DFT results

Q: What does HSE06 with spin-orbit coupling give for BaAu3Bi3 (space group P63/m)?
A: The computed bandgap energy is 0.00 eV.

Task: estimate the r²SCAN result for α-quartz GeO<sub>2</sub> (space group P3<sub>1</sub>21) (no spin).
Answer: calculated density 4.26 g/cc and cohesive energy (E<sub>coh</sub>) 4.95 eV/atom
Experimentally, GeO2 (hexagonal, P3121) has a cohesive energy of 4.9094 eV per atom (0 K). Experimentally, GeO2 (hexagonal, α-quartz type, P3121) has a density of 4.228 g/cm³.

Task: estimate the r2SCAN+U+rVV10 result for MnCrTeO6 (space group P21212).
Answer: formation energy -1.60 eV/atom

Task: estimate the r2SCAN+U result for ScPO4 (space group Pnma).
Answer: K<sub>0</sub> 50 GPa

Q: What does QSGW with the vertex give for Ag2BeSiTe4 (space group I-4)?
A: The vertex-corrected QSGW band gap is 2.07 eV and the minimum direct band gap from QSGW with vertex corrections is 2.19 eV.

Task: estimate the r2SCAN+rVV10 result for NaGeP(0001) (space group P6<sub>3</sub>mc) (remark: may be polar).
Answer: surface formation energy 1.02 J/m^2

Task: estimate the r²SCAN result for a neutral Pd vacancy in Sc5Pd2Bi (space group I4/mcm) (Pd-rich).
Answer: E<sub>form</sub> 2.69 eV

Q: What does r²SCAN give for CaMn<sub>3</sub>(P<sub>2</sub>O<sub>7</sub>)<sub>2</sub> (space group P2<sub>1</sub>/c)?
A: The shear modulus G is 42 GPa and the E is 110 GPa.